Within HSE06+D3(BJ), In_Se× (site 4 of 4) in In3SSe2 (P3m1) (48-atom supercell, referenced to the pure elements) (remark: doubtful: it includes the strain energy of another functional's geometry) is found to have a formation energy of 3.4 eV.

C2Mg (C2/m) was studied in r2SCAN, where its volume equals 12 Å³ per atom.

A neutral Sb-on-Al antisite (next to 2 P and 2 Sb) in Al5PSb4 (Imm2) (70-atom cell) was studied in HSE06, where its computed widest gap near the Fermi level equals 1.403 eV and its computed gap between filled and empty levels equals 1.403 eV.

Ta2W2S3Se5 (P3m1) was studied in r2SCAN, where its density of states within about 0.4 eV of the Fermi level equals 0.328 states/eV per atom.

The (100) face of Al6Ti (C2/m) (d_slab = 4.7 Å) was studied in HSEsol (remark: doubtful: it includes the strain energy of another functional's geometry), where its surface energy equals 1.1 J/m².

The (11-20) face of Ag2AlCu4 (R3m) (d_slab = 5.5 Å) was studied in r2SCAN+D3(BJ)-ATM (remark: doubtful), where its density of states within about 0.2 eV of the Fermi level equals 0.367 states/eV per atom.

GePdSe4 (P2/m) was studied in LDA, where its computed band gap equals 0.0 eV.

Within r2SCAN+rVV10, v_O× (next to 1 Mg, 2 Sn and 1 Zn) in Mg2O4SnZn (Pm) (32-atom supercell, referenced to the pure elements) is found to have a formation energy of 4.2 eV.

Ir_Li in lithium niobite (LiNbO2) (doped with 12.5% iridium) was studied in TM, where its net spin moment of the cell equals 2 μB and its largest spin moment on one atom equals 1.552 μB.

Br2Cl3InK4 (C2/m) was studied in r2SCAN+D3(BJ), where its hole mass (harmonic mean over directions) equals 1.072 m_e.

As2CaCu2Sr (P-3m1) was studied in SevenNet-0 (machine-learned potential), where its bulk modulus equals 59 GPa.

Fe substituting for Rh in RhAs3 (Im-3) (1 in 8) was studied in rVV10, where its computed gap between filled and empty levels equals 0.000 eV.

SrRhAs (P63/mmc) was studied in PET-OMat-S (machine-learned potential), where its elastic constant C44 equals 24.43 GPa, its Poisson's ratio (Hill average) equals 0.330, its longitudinal speed of sound in a polycrystal equals 4.047 km/s, its transverse speed of sound in a polycrystal equals 2.037 km/s and its elastic Debye temperature equals 236.4 K.

Al2LaSc (Fm-3m) was studied in HSE06, where its density of states within about 0.4 eV of the Fermi level equals 0.345 states/eV per atom.

Within r2SCAN+D3(BJ), a sheet of ScTaO4 (P2/m) (2 layers) is found to have a cleavage energy of 0.3 J/m².

V_Bi× in BiKP2S6 (P21) (40-atom supercell, referenced to the pure elements) was studied in HSE06, where its formation energy equals 3.7 eV.